Calculated properties

PBEsol predicts that Ta2PtNiCu2Al2 (P-4m2) has an elastic constant C33 of 231.8 GPa, an elastic constant C44 of 75.52 GPa, a Poisson's ratio (Hill average) of 0.391, a longitudinal speed of sound in a polycrystal of 4.708 km/s, a transverse speed of sound in a polycrystal of 1.996 km/s and an elastic Debye temperature of 278.3 K. HSE06 gives tetragonal Au₂Cd₂La (I4/mmm) an elastic constant C33 of 130.0 GPa, an elastic constant C44 of 28.78 GPa, a Poisson's ratio (Hill average) of 0.351, a longitudinal speed of sound in a polycrystal of 3.244 km/s, a transverse speed of sound in a polycrystal of 1.553 km/s and an elastic Debye temperature of 181.0 K. HSE06 predicts that Rh2Al2Si (P-3m1) (on the lattice of Co2Al2Si) has an elastic constant C33 of 542.9 GPa, an elastic constant C44 of 130.8 GPa, a Poisson's ratio (Hill average) of 0.354, a longitudinal speed of sound in a polycrystal of 8.128 km/s, a transverse speed of sound in a polycrystal of 3.859 km/s and an elastic Debye temperature of 557.0 K. r2SCAN gives tetragonal CaMgRb₂Sb₂ (P4̄m2) (lattice parameters set to Rb₂CaMgBi₂ values) an elastic constant C33 of 23.30 GPa, an elastic constant C44 of 8.08 GPa, a Poisson's ratio (Hill average) of 0.224, a longitudinal speed of sound in a polycrystal of 3.045 km/s, a transverse speed of sound in a polycrystal of 1.816 km/s and an elastic Debye temperature of 176.0 K. PBEsol gives Ba2SbBr (R-3m) (on the lattice of Ba2BiBr) an elastic constant C33 of 21.80 GPa, an elastic constant C44 of 14.50 GPa, a Poisson's ratio (Hill average) of 0.256, a longitudinal speed of sound in a polycrystal of 2.766 km/s, a transverse speed of sound in a polycrystal of 1.584 km/s and an elastic Debye temperature of 151.6 K. PBEsol gives rhombohedral Cu₂GaInO₄ (R3̄m) an elastic constant C33 of 413.7 GPa, an elastic constant C44 of 23.31 GPa, a Poisson's ratio (Hill average) of 0.363, a longitudinal speed of sound in a polycrystal of 5.674 km/s, a transverse speed of sound in a polycrystal of 2.632 km/s and an elastic Debye temperature of 382.8 K. HSE03 predicts that tetragonal Ir₂NiW₃ (P4/mmm) has an elastic constant C33 of 520.9 GPa, an elastic constant C44 of 212.6 GPa, a Poisson's ratio (Hill average) of 0.274, a longitudinal speed of sound in a polycrystal of 5.437 km/s, a transverse speed of sound in a polycrystal of 3.032 km/s and an elastic Debye temperature of 414.8 K. r2SCAN gives AgNi2SbTe4 (I-42m) an elastic constant C33 of 67.41 GPa, an elastic constant C44 of 9.54 GPa, a Poisson's ratio (Hill average) of 0.418, a longitudinal speed of sound in a polycrystal of 3.275 km/s, a transverse speed of sound in a polycrystal of 1.231 km/s and an elastic Debye temperature of 136.8 K. LDA predicts that tetragonal AlAu₂InTi₂ (P4̄m2) has an elastic constant C33 of 189.9 GPa, an elastic constant C44 of 67.69 GPa, a Poisson's ratio (Hill average) of 0.320, a longitudinal speed of sound in a polycrystal of 4.754 km/s, a transverse speed of sound in a polycrystal of 2.448 km/s and an elastic Debye temperature of 306.8 K. PBEsol predicts that rhombohedral Hf₆NO (R3̄) has an elastic constant C33 of 261.2 GPa, an elastic constant C44 of 98.89 GPa, a Poisson's ratio (Hill average) of 0.271, a longitudinal speed of sound in a polycrystal of 4.492 km/s, a transverse speed of sound in a polycrystal of 2.517 km/s and an elastic Debye temperature of 325.2 K. r2SCAN+rVV10 gives tetragonal F₄Ta (I4/mmm) an elastic constant C33 of 45.63 GPa, an elastic constant C44 of 22.19 GPa and a Poisson's ratio (Hill average) of 0.238. PBEsol predicts that tetragonal Br₅Cs₂In (P4/mmm) has an elastic constant C33 of 40.28 GPa, an elastic constant C44 of 3.31 GPa, a Poisson's ratio (Hill average) of 0.297, a longitudinal speed of sound in a polycrystal of 2.077 km/s, a transverse speed of sound in a polycrystal of 1.115 km/s and an elastic Debye temperature of 108.6 K. r2SCAN predicts that SrHgS2O8 (R-3) has an elastic constant C33 of 71.90 GPa, an elastic constant C44 of 20.28 GPa, a Poisson's ratio (Hill average) of 0.351, a longitudinal speed of sound in a polycrystal of 4.223 km/s, a transverse speed of sound in a polycrystal of 2.022 km/s and an elastic Debye temperature of 289.3 K. PBEsol gives tetragonal HfMoNb (P4/nmm) an elastic constant C33 of 231.3 GPa, an elastic constant C44 of 13.34 GPa, a Poisson's ratio (Hill average) of 0.410, a longitudinal speed of sound in a polycrystal of 4.219 km/s, a transverse speed of sound in a polycrystal of 1.645 km/s and an elastic Debye temperature of 212.3 K. r2SCAN gives tetragonal BeMgO₂ (I4̄2d) an elastic constant C33 of 168.2 GPa, an elastic constant C44 of 133.8 GPa, a Poisson's ratio (Hill average) of 0.301, a longitudinal speed of sound in a polycrystal of 9.408 km/s, a transverse speed of sound in a polycrystal of 5.018 km/s and an elastic Debye temperature of 801.4 K. rev-vdW-DF2 gives rhombohedral Cl₃Si (R3̄) an elastic constant C33 of 20.49 GPa, an elastic constant C44 of 2.16 GPa and a Poisson's ratio (Hill average) of 0.266.